Simulation summary

We ran r²SCAN on RbSr(BH4)3 in Pna2_1 and found that its m_e* along c is 0.67 m0, its electron effective mass m_e* along the b direction is 1.1 m0 and its a-axis electron effective mass is 1.2 m0.
When Sr2AuGe in P2_1/m is calculated with r²SCAN, the Sr 4d partial density of states at the Fermi level per eV per Sr atom is 0.42, the Au 5d partial density of states at the Fermi level per eV per Au atom is 0.071, the Ge 4s partial density of states at the Fermi level per eV per Ge atom is 0.028 and the Ge 4p partial density of states at the Fermi level per eV per Ge atom is 0.77.